At the optB88-vdW//rev-vdW-DF2 level, the reaction H2O2* → 2 OH* on Ir(111) precovered with 2.5 Me-amd per nm² (1.61 nm² cell, Me-amd: N,N'-dimethylacetamidinate) (remark: not checked against measurements) shows a reaction energy with each species adsorbed separately of -2.25 eV.